Simulation summary

formula, space group, functional, result
LaIn2Ge, "P4/mmm, #123", r2SCAN meta-GGA, plasma frequency 5.89 eV; rms Fermi velocity 8.51 ×10⁵ m/s; resistivity times mean free path 13.3 ×10⁻¹⁶ Ω m²
ScFeZn11, C2/m, r2SCAN meta-GGA, resistivity times mean free path along worst axis 36.7 ×10⁻¹⁶ Ω m²
TlAlO2, "Fd-3m, #227", HSE06 hybrid DFT, computed least direct gap 3.71 eV; computed band gap with spin-orbit coupling 2.87 eV; computed least direct gap with spin-orbit coupling 2.87 eV
CsCuICl6, "P1, #1", r²SCAN+rVV10, hole mass (at 12° from the normal to the ab plane) 2.5 m_e; hole mass (at 13° from b) 9.4 m_e; hole mass (at 7° from the normal to the bc plane) 14 m_e
LiP4N7, "C2/c, #15", HSE06 hybrid DFT, computed band gap 5.22 eV
HgB12H12, "C2/c, #15", r2SCAN meta-GGA, "electrons per atom (filled shells, Hg 5d) 9.9; band centre from the valence band top (filled shells, Hg 5d) -5.95 eV; electrons per atom (filled shells, B 2p) 2.4; band centre from the valence band top (filled shells, B 2p) -2.88 eV; electrons per atom (filled shells, H 1s) 0.9; band centre from the valence band top (filled shells, H 1s) -2.94 eV"
MgAg2Zn3, Fmmm, r2SCAN meta-GGA, colour CIELAB (L*) 88; colour CIELAB (a*) 0.00; colour CIELAB (b*) -1; colour CIELAB (C*) 1
C6H4Cu2N4S2, "P2_1/c, #14", r²SCAN+rVV10, "electrons per atom (filled shells, Cu 3d) 9.7; band centre from the valence band top (filled shells, Cu 3d) -1.56 eV; electrons per atom (filled shells, C 2p) 2.4; band centre from the valence band top (filled shells, C 2p) -6.32 eV; electrons per atom (filled shells, N 2p) 3.5; band centre from the valence band top (filled shells, N 2p) -5.75 eV"